compound & space group & method & remark & result & lab value \\
\hline
Ag2ZrTeO6 & R-3, rhombohedral & HSE & - & calculated E_gap 3.5 eV & - \\
Rb2BeF4 & Pnma & r²SCAN & - & Be-site V_zz 0.048 ×10²¹ V/m²; η of the EFG at Be 0.99; modulus of the beryllium nuclear quadrupole coupling e²Qq/h 0.062 MHz; highest nuclear quadrupole resonance frequency of beryllium 0.036 MHz & - \\
Sr2VN3 & Cmcm & r²SCAN & - & shear modulus G 44.2 GPa; Young's modulus 115 GPa; ν 0.30; crystal density 4.40 g/cm3; bulk modulus of elasticity 95.1 GPa; Ranganathan–Ostoja-Starzewski anisotropy index 0.60 & - \\
ScCoRuIn & F-43m, cubic & r²SCAN & - & reflection dip wavelength λ_dip 460 nm; reflectivity at the dip 37 % & - \\
SrCaPdPt & Amm2 & r²SCAN & - & strontium 4d density of states at the Fermi energy per eV per strontium atom 0.17; calcium 3d density of states at the Fermi energy per eV per calcium atom 0.11; palladium 4d density of states at the Fermi energy per eV per palladium atom 0.10; platinum 5d density of states at the Fermi energy per eV per platinum atom 0.092 & - \\
V3Mo(PO4)6 & P1, triclinic & r²SCAN+U & - & electron effective mass 9.40 m₀ & - \\
alpha-Ca2P2O7 & - & r²SCAN & elastically unstable & crystal density 2.95 g/cm3 & density = 2.947 g/cm³ (α, 295.65 K) \\
MnZn3Ga & C2/c & r²SCAN & - & Zn–Zn nearest-neighbor distance 2.60 Å; minimum Mn–Ga interatomic distance 2.61 Å & - \\
FeSe2 & Cmce, orthorhombic & r²SCAN+rVV10 & - & formation enthalpy -0.2 eV per atom & FeSe2 (phase not stated): formation enthalpy = -108.7 kJ/mol (298.15 K, derived from measured decomposition enthalpy at 857 K, decomposition calorimetry) \\
Ca3Co2Ga7 & Cmmm & r²SCAN & - & magnetization M 0.0 Bohr magnetons per atom & - \\
NiPt9Cu2 & P4/mmm, tetragonal & r²SCAN & - & atomic volume 14 Å^3/atom & - \\
BaPdBi & P63/mmc, hexagonal & r²SCAN+rVV10 & - & ratio of absorption cross-section to particle volume for a small sphere suspended in water at wavelengths of 400 to 700 nm 26 μm²/μm³; ratio of absorption cross-section to particle volume for a small sphere suspended in water at wavelengths of 700 to 1350 nm 7.4 μm²/μm³ & - \\
C7H12ClO6P & P-1 & r²SCAN+rVV10 shifted to the HSE06 gap & - & long-wavelength limit of the optical refractive index n_∞ 1.68; high-frequency dielectric constant 2.82; refractive index at 589 nm 1.70; birefringence in the long-wavelength limit 0.148; Δn(589 nm) 0.164; V-number 41 & - \\
Nb2WRh9 & P4/mmm, tetragonal & r²SCAN & - & formation enthalpy -0.5 eV per atom & - \\
Hf6Fe5Rh & Immm, orthorhombic & r²SCAN & - & D(E_F) 0.41 per eV per atom & - \\
Au3In2Bi & Cmcm, orthorhombic & r²SCAN & - & real part of the relative permittivity at 633 nm -22; imaginary permittivity ε″ at 633 nm 20 & - \\
Zr2TeSe2 & C2/c, monoclinic & r²SCAN & - & intensity reflection coefficient at 450 nm 37 %; intensity reflection coefficient at 550 nm 30 %; intensity reflection coefficient at 633 nm 28 %; intensity reflection coefficient at 650 nm 28 % & - \\
Nb2Ir2GeSi & Pm, monoclinic & r²SCAN & - & Bader partial charge averaged over Nb sites 1.50 e; Bader partial charge averaged over Ir sites -1.65 e; Bader partial charge averaged over Ge sites 0.00 e; Bader partial charge averaged over Si sites 0.29 e & - \\
InUCl4 & C2/c, monoclinic & HSE & - & calculated E_gap 2.8 eV & - \\
BaRhBiSb & Cmcm, orthorhombic & r²SCAN+rVV10 & - & shear modulus G 28.9 GPa; Young's modulus 75.6 GPa; ν 0.31; crystal density 8.41 g/cm3; bulk modulus of elasticity 65.3 GPa; Ranganathan–Ostoja-Starzewski anisotropy index 0.15 & - \\
Na2ErSbTe4 & P2/m, monoclinic & r²SCAN+rVV10 & - & formation enthalpy -1.0 eV per atom & - \\
Fe2Al & C2/m, monoclinic & r²SCAN & - & interband contribution to ε_2 at 0.5 eV 72; interband contribution to ε_2 at 0.75 eV 42; interband contribution to ε_2 at 1 eV 30; interband contribution to ε_2 at 1.25 eV 23; interband contribution to ε_2 at 1.5 eV 18; interband contribution to ε_2 at 2 eV 15 & - \\
TbH2I & R-3m, rhombohedral & r²SCAN+rVV10 & - & electron effective mass 1.20 m₀ & - \\
Ba2IrSbN & P4/mmm, tetragonal & r²SCAN+rVV10 & - & Fermi-level density of states g(E_F) in the presence of SOC 0.29 per eV per atom & - \\
FrLi2As & Pmmn & r²SCAN+rVV10 & - & energy above the convex hull 0.0 meV per atom; crystal density 4.77 g/cm3; E_form (SOC) -0.695 eV per atom & - \\
Y2Ir2Ga & C2/c & r²SCAN & - & interband contribution to ε_2 at 0.5 eV 60; interband contribution to ε_2 at 0.75 eV 40; interband contribution to ε_2 at 1 eV 33; interband contribution to ε_2 at 1.25 eV 27; interband contribution to ε_2 at 1.5 eV 23; interband contribution to ε_2 at 2 eV 17 & - \\
CaAu2Zn & R-3m, rhombohedral & r²SCAN & - & atomic volume 21 Å^3/atom & - \\
NiAuIn4 & P4/mmm, tetragonal & r²SCAN & - & average Bader volume per Ni atom 16.5 Å^3; average Bader volume per Au atom 26.1 Å^3; average Bader volume per In atom 21.6 Å^3 & - \\
Pd8Ag2Al & C2/m, monoclinic & r²SCAN & - & D(E_F) 0.77 per eV per atom & - \\
Ba2FeCmO6 & Fm-3m, cubic & r²SCAN+U & - & μ_Fe 3.68 Bohr magnetons; Cm magnetic moment 5.57 Bohr magnetons; μ_O -0.03 Bohr magnetons & - \\
La4CBiSb & Cmcm, orthorhombic & r²SCAN+rVV10 & - & atomic volume 31 Å^3/atom & - \\
CuAuF4 & P-1, triclinic & r²SCAN & - & C11 47.0 GPa; C12 15.2 GPa; C13 35.8 GPa; C22 51.5 GPa; C23 41.0 GPa; C33 150 GPa & - \\